DFT results

* ordered Hf4.5Ti0.5In [P4/mmm], neutral H interstitial defect, 24 atoms per supercell: r²SCAN+SOC density of states within about 0.4 eV of the Fermi level 0.945 states/eV per atom